DFT results

| Compound | Space group | System | Theory | Result |
|---|---|---|---|---|
| monoclinic LiNpMo2O8 | No. 5 | - | r²SCAN | hole mass 2° off the a-axis 8.0 m0; m*_h,b 14 m0; hole effective mass m_h* at 2° from the (001) normal 32 m0 |
| hexagonal Y3Ni11Ge4 | No. 194 | - | r²SCAN | Y 4d orbital occupancy per atom 2.4; E_F-referenced center of mass of the occupied Y 4d partial DOS -2.73 eV; Ni 3d orbital occupancy per atom 8.9; E_F-referenced center of mass of the occupied Ni 3d partial DOS -1.89 eV; Ge 4s orbital occupancy per atom 1.4; E_F-referenced center of mass of the occupied Ge 4s partial DOS -9.54 eV |
| trigonal EuMn2As2 | No. 164 | - | r²SCAN+U | Curie-Weiss temperature θ_CW -659 K |
| monoclinic In3SnBi2 | No. 15 | - | r²SCAN+rVV10 | free-carrier plasma frequency 5.02 eV; root-mean-square Fermi velocity 7.83 ×10⁵ m/s; ρ_0λ product 16.4 ×10⁻¹⁶ Ω m²; ω_p,min 4.42 eV; maximum plasma frequency 5.33 eV; best-axis ρλ 14.8 ×10⁻¹⁶ Ω m² |
| orthorhombic Zr2As2TeSe | No. 44 | - | r²SCAN | perceptual lightness L* 72; a* (CIELAB colour) 0.00; b* (CIELAB color) 3; C* value in CIELAB color space 3 |
| NaInGa2Br8 | P-3 | - | r²SCAN+rVV10 | in-plane (ab) hole effective mass 2.7 m0; effective hole mass along the crystallographic c axis 19 m0 |
| monoclinic Li3Mg2OsO6 | No. 12 | 189Os Mössbauer spectrum | r²SCAN | osmium isomer shift δ_IS (rel. to Ir-189 source) -0.18 mm/s |
| monoclinic BaSe2S | No. 9 | - | r²SCAN with spin–orbit coupling | spin splitting ΔE_VB 8 meV; valence-band spin-splitting strength α_v 0.13 eV Å; magnitude of the conduction-band spin splitting 0.00 meV; conduction band spin splitting parameter α_c 0.06 eV Å |